{"compound": "α-cristobalite SiO2(101) surface with 4.9 NH2/nm²", "system": "band of the N-H stretch of weakly hydrogen-bonded NH2 bonded to Hf and Si (one mode per cell) at the reacting site after the step N-H* + Hf(NEtMe)4 → N-Hf(NEtMe)3* + HNEtMe, 1.6 nm² supercell", "method": "r2SCAN+rVV10", "remark": "such values missed their lab check in r2SCAN+rVV10; one of several forms of this termination; the product may have lower forms; rough for a hydrogen-bonded group", "anharmonic wavenumber ν̃_anh (Morse approximation) [cm⁻¹]": 3140}